Computed values

formula  symmetry  system  theory  remark  electron-phonon resistivity at 300 K [micro-ohm cm]
WMoRh2  I4/mmm  -  PBEsol  -  6.6
Al₂Rh  No. 12  -  PBEsol  -  31.0
Ni₂Zn₂Ge  No. 164  -  PBEsol  -  9.0
GaAl₂N₂P  No. 156  ε_[112̄0] = -2.25%, uniaxial  r²SCAN  doubtful  29.6
Ir₂ZnGe  No. 123  -  r²SCAN  -  13.1
AuCu₆Zn  No. 123  -  r²SCAN  -  3.6
TiAuAl₂  No. 123  -  r²SCAN  -  12.7
LaAu₂ZnAl₂  No. 164  in the LaAu₂ZnGa₂ lattice  r²SCAN  -  34.1
W₂TaMo₃  No. 99  -  PBEsol  -  4.9
Ba₃MgO  No. 221  -  PBEsol  -  72.9
Al₂ScPd₃  No. 123  -  r²SCAN  -  13.2
BaAgZnAs₂  No. 119  in the BaCuZnAs₂ lattice  PBEsol  -  50.1
Sr2NiCuAs2  P-6m2  on the lattice of Sr2NiCuP2  r²SCAN  -  18.2
V2SiSb3  P-4m2  on the lattice of Ti2SiSb3  PBEsol  -  117.1
CaGeC  No. 129  -  r²SCAN  -  38.0
Zr₂Se  No. 194  -  r²SCAN  doubtful  110.6